Simulation summary

Crystal & Case & Method & Remark & Result \\
\hline
amorphous InGaZnO4 & O atom (of a hydroxyl; neighbours Zn at 1.93 Å (which has 4 O), In at 2.08 Å (6 O); H at 0.986 Å; 0.99 Å from the defect) at interstitial H (charge +1; as a hydroxyl; nearest metals Zn at 2.5 Å, In at 2.6 Å, Ga at 3.0 Å, In at 3.0 Å and In at 3.2 Å) & r²SCAN & not checked against measurements; a learned potential made the glass; includes a lasting rearrangement of the glass; without the cell's charged background, about 0.2 eV higher per unit of positive charge; with the core hole its sign may differ & initial-state O 1s binding-energy shift (relative to its element's mean in the defect-free film) 0.14 eV; initial-state O 1s binding-energy shift (relative to the same atom without the defect) 0.55 eV \\
gas-phase ion-pair formation e⁻ + HfCp → Hf⁺ + Cp⁻ + e⁻ & - & B2GP-PLYP-D3(BJ)//ωB97X-D3(BJ) & not checked against measurements; spin-contaminated; an atom's spin-orbit lowering may be too small & thermochemical threshold energy at 0 K 8.97 eV \\
stepped Si(001)-(2×1) with rebonded SB steps, H-terminated except at the reaction site & reaction NH3(g) → NH2* + H* (dissociative adsorption) at the two atoms of the upper terrace's last dimer (bare Si and bare Si), lateral cell area of 4.73 nm² & HSE06-D3(BJ)//r2SCAN+rVV10 & not checked against measurements & adsorption energy before reaction (negative if bound) -1.25 eV; reaction energy (from the separated reactants to the product) -2.25 eV \\
gas-phase reaction Ti(NMe2)3(hfac) → Ti(NMe2)3 + hfac & hfac: hexafluoroacetylacetonato & a collision-limit estimate on PBE0-D3(BJ) & not checked against measurements & log10 of an upper bound on the high-pressure rate constant in s⁻¹ (200 °C) -28.5; log10 of an upper bound on the high-pressure rate constant in s⁻¹ (300 °C) -19.8; log10 of an upper bound on the high-pressure rate constant in s⁻¹ (400 °C) -13.6 \\
TaO → Ta + O (gas phase) & - & CCSD(T)//ωB97X-D3(BJ) & not checked against measurements; some of this molecule's thresholds have a large triples correction; includes a large, rough spin-orbit shift; an atom's spin-orbit lowering may be too small & bond dissociation energy at 0 K 7.99 eV \\
gas-phase reaction SeH(NEtMe) → SeH(NHMe) + C2H4 & - & CCSD(T)//PBE0-D3(BJ) & not checked against measurements & activation enthalpy at 298 K (one step) 267.7 kJ/mol \\
hydrogen interstitial (H_i) in a-In-Ga-Zn-O with In:Ga:Zn = 2:2:1 & 168-atom model no. 3, EF = E_CBM, chemical potential from ½H2 & DD-PBE0 & a learned potential made the glass; not checked against measurements; includes a lasting rearrangement of the glass & formation energy at the most stable site (charge -1, as a hydroxyl beside two trapped electrons) -0.57 eV \\
AlCl3 adsorbed on fluorinated MgO(111), with 13.1 bridging F per nm² & coverage 1.09 per nm², intact & HSE06-D3//r2SCAN+rVV10 & not checked against measurements; counts from the monomer, though the vapour can be largely dimers & adsorption energy (negative if bound) -0.84 eV \\
an extra Ru atom in amorphous Ta2O5 & charge 0, mean over cells' lowest sites & r²SCAN & not checked against measurements; a learned potential made the glass & solution energy (against bulk Ru) 2.50 eV; solution energy (against a free Ru atom) -3.77 eV \\
gas-phase reaction Ti(OiPr)4 + SiH4 → TiH(OiPr)3 + SiH3(OiPr) & - & r2SCAN-D4//PBE0-D3(BJ) & not checked against measurements; the saddle lies below the separated products; a lower saddle may have been missed & activation enthalpy at 298 K (one step, from separated reactants) 53.2 kJ/mol \\
loss of one Br atom from adsorbed SiBrN(CH3)2 to the surface, forming SiN(CH3)2* and Br*, on Si-terminated TiSi2 (C54) (111) & - & rev-vdW-DF2 & not checked against measurements & reaction energy (each species adsorbed separately) 0.22 eV \\
rhombohedral BTO & interstitial hydrogen, atoms exchanged with reservoirs of the pure elements & rev-vdW-DF2 with HSE06 band edges & a lower state may be missing; not checked against measurements & formation energy with Fermi level in mid gap -0.12 eV; most stable charge with Fermi level in mid gap 1 e \\
gas-phase electron-impact dissociative ionization WOF4(AsH3) + e⁻ → AsH3⁺ + WOF4 + 2e⁻ & - & B2GP-PLYP-D3(BJ)//ωB97X-D3(BJ) & not checked against measurements & thermochemical threshold energy at 0 K 10.14 eV \\
the aqueous oxidation of the Si-Si bond of SiHF2-SiH3 (a cluster model of silicon) by HO2⁻ & 3 further explicit waters, etchant at 1 mol/L, multistep oxidation & ωB97M-V/SMD//B3LYP-D4 & this method missed its lab check & Gibbs energy of the reactant complex relative to the separated reactants (25 °C) 15.3 kJ/mol; Gibbs energy of the first intermediate relative to the separated reactants (adduct, 25 °C) 3.4 kJ/mol; Gibbs energy of the second transition state relative to the separated reactants (Si-O forms and Si-O breaks, 25 °C) 17.8 kJ/mol; Gibbs energy of the second intermediate relative to the separated reactants (with the bond whole, 25 °C) 3.0 kJ/mol; Gibbs energy of the third intermediate relative to the separated reactants (adduct, 25 °C) -50.8 kJ/mol; Gibbs energy of the fourth transition state relative to the separated reactants (Si-O forms, Si-Si breaks and O-O breaks, 25 °C) -14.6 kJ/mol \\
monomeric trimethylaluminum on bare Ru(0001) & intact molecule, surface coverage 0.99 nm^-2 & rev-vdW-DF2 & the same calculation in r2SCAN+rVV10 missed its lab check; counts from the monomer, though the vapour can be largely dimers; at best metastable, as a reacted form is lower in r2SCAN+rVV10 & adsorption energy (negative if bound) -1.88 eV \\
gas-phase ion-pair formation e⁻ + PhNHMe → C6H6N⁺ (SMILES [NH]c1ccccc1) + CH3⁻ + e⁻ & parent molecule: N-methylaniline & r2SCAN-D4//ωB97X-D3(BJ) & not checked against measurements & thermochemical threshold energy at 0 K 11.04 eV \\